{"compound": "BiCa2F", "space_group": "#14", "system": "fluorine-on-bismuth antisite (F(Bi))", "method": "r2SCAN+rVV10 with HSE06 band edges", "remark": "further charges may be stable", "emission width at 300 K (electron capture at charge +2) [eV]": 0.34}
{"compound": "zinc aluminum selenide", "space_group": "#82", "system": "zinc vacancy (V(Zn))", "method": "r2SCAN with HSE06 band edges", "emission width at 300 K (electron capture at charge -1) [eV]": 0.35}
{"compound": "lithium calcium germanate", "space_group": "#121", "system": "lithium-on-germanium antisite (Li(Ge))", "method": "r2SCAN with HSE06 band edges", "emission width at 300 K (electron capture at charge -2) [eV]": 0.70}
{"compound": "HfTiO4", "space_group": "P-1", "system": "interstitial H", "method": "HSE", "remark": "further charges may be stable", "emission width at 300 K (hole capture at charge 0) [eV]": 0.69}
{"compound": "orthorhombic germanium monosulfide", "system": "substitutional gallium on the germanium site (Ga(Ge))", "method": "r2SCAN+rVV10 with HSE06 band edges", "emission width at 300 K (electron capture at charge 0) [eV]": 0.30}
{"compound": "Cd2SeTe2Zn", "space_group": "#36", "system": "cadmium vacancy (V(Cd))", "method": "r2SCAN+rVV10 with HSE06 band edges", "remark": "further charges may be stable", "emission width at 300 K (electron capture at charge -1) [eV]": 0.31}
{"compound": "t-zirconia", "system": "copper interstitial (Cu(i))", "method": "DD-RSH-CAM", "remark": "further charges may be stable", "emission width at 300 K (hole capture at charge +1) [eV]": 0.75}
{"compound": "F13Hf2Na5", "space_group": "#12", "system": "substitutional praseodymium on the sodium site (Pr(Na)), 2a (0, 0, 0)", "method": "r2SCAN with HSE06 band edges", "emission width at 300 K (hole capture at charge +1) [eV]": 0.81}
{"compound": "fluorite calcium fluoride", "system": "substitutional vanadium on the calcium site", "method": "DD-RSH-CAM", "emission width at 300 K (hole capture at charge 0) [eV]": 0.92}
{"compound": "calcium gallate", "space_group": "#33", "system": "substitutional nickel on the gallium site (Ni(Ga)), 4a (0.15, 0.24, 0.35)", "method": "r2SCAN with HSE06 band edges", "remark": "further charges may be stable", "emission width at 300 K (hole capture at charge -1) [eV]": 0.67}
{"compound": "monocalcium aluminate", "space_group": "#11", "system": "substitutional magnesium on the aluminum site (Mg(Al)), site multiplicity 2, Wyckoff letter e, coordinates 0.35 0.25 0.87", "method": "r2SCAN with HSE06 band edges", "remark": "further charges may be stable", "emission width at 300 K (electron capture at charge 0) [eV]": 0.81}
{"compound": "BaZnGaF7", "space_group": "P21/c", "system": "Tb on Ba's site", "method": "r2SCAN with HSE06 band edges", "emission width at 300 K (hole capture at charge 0) [eV]": 0.97}
{"compound": "CuInGeSe4", "space_group": "I-4", "system": "Nd on In's site", "method": "r2SCAN+rVV10 with HSE06 band edges", "emission width at 300 K (hole capture at charge -2) [eV]": 0.33}
{"compound": "Cd2TeSe", "space_group": "I-42d", "system": "V on Cd's site", "method": "r2SCAN+rVV10 with HSE06 band edges", "emission width at 300 K (hole capture at charge 0) [eV]": 0.30}
{"compound": "LiNbO3-type magnesium titanate", "space_group": "#161", "system": "substitutional aluminum on the titanium site (Al(Ti))", "method": "r2SCAN with HSE06 band edges", "remark": "further charges may be stable", "emission width at 300 K (electron capture at charge 0) [eV]": 0.72}
{"compound": "Be2Sn2As3P", "space_group": "C2", "system": "O on P's site", "method": "r2SCAN with HSE06 band edges", "remark": "further charges may be stable", "emission width at 300 K (electron capture at charge +1) [eV]": 0.33}